Computed values

Calculations on SrMgAu10 in #47 with r²SCAN yield a L* (CIELAB colour) of 83, an a* value of -1, a color parameter b* of 13 and a chroma in the CIE L*a*b* colour space of 13.
Calculations on Ba2RhCu2 in #166 with r2SCAN+rVV10 yield a L* (CIELAB colour) of 71, an a* value of 1, a color parameter b* of -4 and a chroma in the CIE L*a*b* colour space of 4.
Calculations on NiCu5Au6 in #71 with r²SCAN yield a L* (CIELAB colour) of 84, an a* value of 1, a color parameter b* of 9 and a chroma in the CIE L*a*b* colour space of 9.
Calculations on ScMg2Au3 in #164 with r²SCAN yield a L* (CIELAB colour) of 84, an a* value of 3, a color parameter b* of 7 and a chroma in the CIE L*a*b* colour space of 8.
Calculations on Y2Ni3IrSi4 in P-4m2 with r²SCAN yield a L* (CIELAB colour) of 74, an a* value of 2, a color parameter b* of 3 and a chroma in the CIE L*a*b* colour space of 3.
With r²SCAN, we obtain for Mg4Ag3In2 in #12 a L* (CIELAB colour) of 91, an a* value of 0.00, a color parameter b* of 1 and a chroma in the CIE L*a*b* colour space of 1.
Calculations on SrY2AgAu2In3 in #38 with r²SCAN yield a L* (CIELAB colour) of 79, an a* value of 7, a color parameter b* of 1 and a chroma in the CIE L*a*b* colour space of 7.
Calculations on CaInSn in #194 with r²SCAN yield a L* (CIELAB colour) of 81, an a* value of -2, a color parameter b* of 1 and a chroma in the CIE L*a*b* colour space of 2.
With r²SCAN, we obtain for SrAg2Ga3 in #63 a L* (CIELAB colour) of 84, an a* value of -1, a color parameter b* of -1 and a chroma in the CIE L*a*b* colour space of 2.
With r2SCAN+rVV10, we obtain for Ti2TeSe3 in #6 a L* (CIELAB colour) of 65, an a* value of 9, a color parameter b* of 2 and a chroma in the CIE L*a*b* colour space of 9.
With r²SCAN, we obtain for HfTaC in #62 a L* (CIELAB colour) of 74, an a* value of -1, a color parameter b* of 4 and a chroma in the CIE L*a*b* colour space of 4.
With r²SCAN, we obtain for Sc4Ru5In in #123 a L* (CIELAB colour) of 68, an a* value of -2, a color parameter b* of -4 and a chroma in the CIE L*a*b* colour space of 5.
Calculations on CdBiSb in P-1 with r2SCAN+rVV10 yield a L* (CIELAB colour) of 85, an a* value of 0.00, a color parameter b* of 1 and a chroma in the CIE L*a*b* colour space of 1.
With r²SCAN, we obtain for NbWMo2 in #216 a L* (CIELAB colour) of 81, an a* value of 2, a color parameter b* of -1 and a chroma in the CIE L*a*b* colour space of 2.
Calculations on Y2Pd5Zn2In in P4/mbm with r²SCAN yield a L* (CIELAB colour) of 82, an a* value of -1, a color parameter b* of 11 and a chroma in the CIE L*a*b* colour space of 11.
With r²SCAN, we obtain for Y3Ag4SnS8 in #166 a L* (CIELAB colour) of 56, an a* value of 5, a color parameter b* of -2 and a chroma in the CIE L*a*b* colour space of 5.
With r²SCAN, we obtain for LaNi2P2 in P4/nmm a L* (CIELAB colour) of 73, an a* value of 2, a color parameter b* of 1 and a chroma in the CIE L*a*b* colour space of 2.
Calculations on RhPtZnGa in #216 with r²SCAN yield a L* (CIELAB colour) of 74, an a* value of -3, a color parameter b* of 10 and a chroma in the CIE L*a*b* colour space of 11.
With r²SCAN, we obtain for Tb3Pd7P4 in #12 a L* (CIELAB colour) of 71, an a* value of 1, a color parameter b* of -1 and a chroma in the CIE L*a*b* colour space of 1.
With r²SCAN, we obtain for Y2Pt4Ga3 in Cmce a L* (CIELAB colour) of 77, an a* value of 0.00, a color parameter b* of 7 and a chroma in the CIE L*a*b* colour space of 7.
Calculations on Ba2Zn5In in Cmcm with r²SCAN yield a L* (CIELAB colour) of 79, an a* value of 3, a color parameter b* of 8 and a chroma in the CIE L*a*b* colour space of 8.
With r²SCAN, we obtain for TiPt12Ga3 in #123 a L* (CIELAB colour) of 83, an a* value of -2, a color parameter b* of 0.00 and a chroma in the CIE L*a*b* colour space of 2.
With r²SCAN, we obtain for SrMg6Ge2 in P4/mmm a L* (CIELAB colour) of 86, an a* value of -1, a color parameter b* of -1 and a chroma in the CIE L*a*b* colour space of 1.
Calculations on Hf3NiIr2ZnAl2 in #38 with r²SCAN yield a L* (CIELAB colour) of 76, an a* value of 3, a color parameter b* of -3 and a chroma in the CIE L*a*b* colour space of 4.
Calculations on IrCu2Zn5 in #139 with r²SCAN yield a L* (CIELAB colour) of 81, an a* value of 5, a color parameter b* of 13 and a chroma in the CIE L*a*b* colour space of 14.
With r²SCAN, we obtain for WRh3 in Pmmn a L* (CIELAB colour) of 84, an a* value of -1, a color parameter b* of -3 and a chroma in the CIE L*a*b* colour space of 3.
Calculations on La2CuAu3Ga4 in #115 with r²SCAN yield a L* (CIELAB colour) of 79, an a* value of -1, a color parameter b* of 8 and a chroma in the CIE L*a*b* colour space of 8.
With r²SCAN, we obtain for La2Pd3Cu in #25 a L* (CIELAB colour) of 75, an a* value of -3, a color parameter b* of -2 and a chroma in the CIE L*a*b* colour space of 3.
Calculations on As8Se9 in #166 with r2SCAN+rVV10 yield a L* (CIELAB colour) of 83, an a* value of -1, a color parameter b* of -5 and a chroma in the CIE L*a*b* colour space of 5.
Calculations on MgAg3Au2 in #155 with r²SCAN yield a L* (CIELAB colour) of 93, an a* value of -1, a color parameter b* of 7 and a chroma in the CIE L*a*b* colour space of 7.
Calculations on La2SbSe5 in #55 with r2SCAN+rVV10 yield a L* (CIELAB colour) of 69, an a* value of -3, a color parameter b* of 4 and a chroma in the CIE L*a*b* colour space of 5.
With r²SCAN, we obtain for MgMo2Si2 in P4/mbm a L* (CIELAB colour) of 76, an a* value of 1, a color parameter b* of 4 and a chroma in the CIE L*a*b* colour space of 4.